| formula | symmetry | experiment | theory | bulk modulus [GPa] |
|---|---|---|---|---|
| anatase-type SnO2 | I4_1/amd | SnO2 (rutile, P42/mnm): bulk modulus 218 GPa (K' fixed at 7) | PET-OMAD-S (machine-learned potential) | 151 |